First-principles data

* PtHg2 (space group No. 123), Co replacing Pt, on 1 of 8 sublattice sites: DFT-PBEsol spin polarisation of the electronic states near the Fermi level -13.33 %, total spin moment per cell 0.551 μ_B, maximum atom-resolved spin moment 0.638 μ_B
* Cs2NaScF6 (space group No. 225), (110) facet, 6.1-Å-thick slab: SevenNet-l3i5+D3(BJ) (machine-learned potential) γ_surf 0.48 J/m^2